Computed values

| formula | space group | method | result | expt. |
|---|---|---|---|---|
| RaSiP2O8 | C2/m, #12 | r²SCAN | hole mass (along b) 1.0 m_e; hole mass (at 10° from [10−1]) 4.8 m_e; hole mass (at 10° from [101]) 14 m_e | - |
| YNi2Al2 | P4/nmm | r²SCAN | formation energy -0.6 eV per atom | - |
| AuKGeS3 | P2_1/c, #14 | r2SCAN+rVV10 | electron mass (normal to the bc plane) 1.5 m_e; electron mass (along b) 1.8 m_e; electron mass (along c) 2.6 m_e | - |
| SiPN3 | Cc, #9 | r²SCAN | electrons per atom (filled shells, Si 3p) 1.2; band centre from the valence band top (filled shells, Si 3p) -5.82 eV; electrons per atom (filled shells, P 3p) 1.4; band centre from the valence band top (filled shells, P 3p) -6.73 eV; electrons per atom (filled shells, N 2p) 4.5; band centre from the valence band top (filled shells, N 2p) -4.06 eV | - |
| TaCaO2N | I4/mcm, #140 | r²SCAN | nearest neighbours (Ta–O) 2.01 Å; nearest neighbours (Ta–N) 2.04 Å; nearest neighbours (Ca–O) 2.46 Å | - |
| NiRh3Ga | Cmcm | r²SCAN | volume 13 Å³ per atom | - |
| Hg3Te2Br2 | I213 | r2SCAN+rVV10 | energy above hull 0.0 meV/atom; cohesive energy 1.87 eV/atom; density 7.70 g/cm³; formation energy with spin-orbit coupling -0.407 eV/atom | density 7.59 g/cm³ (cubic, calculated from X-ray cell) |
| AlGa2Zr | P4/mmm, #123 | r²SCAN | interband ε2 (0.5 eV) 43; interband ε2 (0.75 eV) 32; interband ε2 (1 eV) 27; interband ε2 (1.25 eV) 25; interband ε2 (1.5 eV) 19; interband ε2 (2 eV) 14 | - |
| SnY6Ge2S3 | C2/m, #12 | r²SCAN | colour CIELAB (L*) 67; colour CIELAB (a*) -2; colour CIELAB (b*) 2; colour CIELAB (C*) 3 | - |
| Mg2RhSi2 | C2/m | r²SCAN | formation energy -0.5 eV per atom | - |
| ZrTeSeS | P2_1/m, #11 | HSE06 | calculated band gap 0.2 eV | - |
| SnIn3Y2Te6 | C2/m, #12 | r2SCAN+rVV10 | field gradient Vzz (Y) 0.65 ×10²¹ V/m²; field gradient's asymmetry (Y) 0.70; field gradient Vzz (Sn) 2.69 ×10²¹ V/m²; field gradient's asymmetry (Sn) 0.56 | - |